Computed values

## c-BN, Cl interstitial
r²SCAN results
remark: this charge state isn't settled
distance from the Cl atom to its nearest neighbour, B (charge +2): 1.60 Å

## hydrogen-passivated (2×1) reconstruction of the silicon (001) surface, outside the reaction site, reaction SiH3CH3(g) → SiH2CH3* + H* (dissociative adsorption) at neighbouring atoms of two dimers in one row (bare Si and bare Si), 2.36 nm² cell
transition-state theory on HSE06-D3(BJ)//r2SCAN+rVV10 results
remark: r2SCAN+rVV10 missed its lab check on barriers
log10 of the rate of crossing the barrier in s⁻¹ (from the gas at 1 Torr, per free site, 400 °C): 4.0
log10 of the rate of crossing the barrier in s⁻¹ (from the gas at 1 Torr, per free site, 600 °C): 3.6
log10 of the rate of crossing the barrier in s⁻¹ (from the gas at 1 Torr, per free site, 800 °C): 3.4
log10 of the rate of crossing the barrier in s⁻¹ (from the gas at 1 Torr, per free site, 1000 °C): 3.3
log10 of the rate constant of crossing the barrier in s⁻¹ (from the adsorbed state, 400 °C): 11.3
log10 of the rate constant of crossing the barrier in s⁻¹ (from the adsorbed state, 600 °C): 11.5

## yttrium-doped wurtzite GaN (16.7% of cation sites), (0001) film at -3% biaxial strain, one quasi-random Ga40Y8N48 cell
HSE06 on r2SCAN+rVV10 geometries results
remark: this method missed its lab check
computed band gap (counting any defect levels): 3.3 eV

## amorphous SiO2 with 4.1 OH per nm², reaction O-H* + B2H6 → O-BH2* + BH3* + H2 (with further changes of bonds), 1.45 nm² cell
optB88-vdW//r2SCAN+rVV10 results
remark: not checked against measurements; one patch of a glass that a learned potential made; the slab has a lower form
reaction energy (from the separated reactants to the separated products, with the surface annealed): -0.37 eV

## In-Ga-Zn oxide (amorphous, 1:3:2 metal atomic ratio), O atom (neighbours Ga at 1.82 Å (which has 4 O), Zn at 1.89 Å (4 O), Zn at 1.90 Å (4 O); 2.8 Å from the defect) at an O vacancy (charge +1; the missing O was bonded to 2 Ga and 2 Zn; nearest metals Zn at 1.6 Å, Ga at 1.8 Å, Ga at 2.3 Å, Zn at 2.4 Å and Ga at 3.4 Å)
LAK on r2SCAN geometries results
remark: a learned potential made the glass; this form is never the stable one in HSE06
net s spin on the atom (in its PAW sphere): 0.005 electrons
net p spin on the atom (in its PAW sphere): 0.057 electrons

## free-standing ZrO2 slab (parent phase: polar orthorhombic Pca21, orientation: (101), cation layers: 8), polar axis c, with 2 × (OH⁻ added on the positive face and H⁺ added on the negative face) per 37 Å² cell
r2SCAN+rVV10 results
remark: not checked against measurements; it may have no barrier to the lower form; only metastable
spacing between cation layers 1 and 2 (counted from the polarization's positive face): 1.649 Å
spacing between cation layers 2 and 3 (counted from the polarization's positive face): 1.919 Å
spacing between cation layers 3 and 4 (counted from the polarization's positive face): 1.715 Å
spacing between cation layers 4 and 5 (counted from the polarization's positive face): 1.875 Å
spacing between cation layers 5 and 6 (counted from the polarization's positive face): 1.703 Å
spacing between cation layers 6 and 7 (counted from the polarization's positive face): 1.908 Å

## amorphous In-Zn oxide (In:Zn = 1:1), O atom (neighbours Zn at 1.97 Å (which has 3 O), Zn at 1.99 Å (4 O), Zn at 2.00 Å (4 O), In at 2.34 Å (5 O); 2.97 Å from the defect) at an O vacancy (charge +1; the missing O was bonded to 1 In and 2 Zn; nearest metals Zn at 1.7 Å, Zn at 1.9 Å, In at 2.1 Å, Zn at 3.4 Å and Zn at 3.5 Å)
HSE06 on r2SCAN geometries results
remark: a learned potential made the glass; this form is never the stable one in HSE06
net s spin on the atom (in its PAW sphere): 0.002 electrons
net p spin on the atom (in its PAW sphere): 0.039 electrons

## H2O on pristine rutile-type GeO2(110), coverage 0.93 per nm², intact
ωB97M-V//r2SCAN+rVV10 results
remark: depends on the slab's thickness
adsorption energy (negative if bound): -1.40 eV